Calculated properties

Task: estimate the DFT-r2SCAN result for InAgAsCl (space group P3m1) ((0001) biaxial strain, ε = +1%).
Answer: energy difference ΔE with respect to the unstrained lattice 1.407 meV atom⁻¹ and half-trace of the in-plane stress tensor (compression negative) 0.796 GPa

Task: estimate the DFT-r2SCAN result for GeSi3C3Sn (space group Cm) (+1.5% biaxial strain in the (001) plane).
Answer: electronic DOS in a window of about ±0.2 eV centered on the Fermi energy 0.037 states/eV per atom, energy difference ΔE with respect to the unstrained lattice 5.967 meV atom⁻¹ and half-trace of the in-plane stress tensor (compression negative) 4.557 GPa

Task: estimate the DFT-PBE result for a sheet of MnFeBr4 (+4% uniaxial strain in its plane, at right angles to a shortest lattice vector).
Answer: D(EF) 0.778 states/eV per atom, degree of spin polarisation around EF -100 % and maximum spin magnetic moment on a single atom 4.435 μ_B

Q: What does DFT-PBEsol give for TiNb2TaN4 (space group R3m) (in the TaNb2VN4 lattice)?
A: The electronic DOS in a window of about ±0.2 eV centered on the Fermi energy is 0.441 states/eV per atom.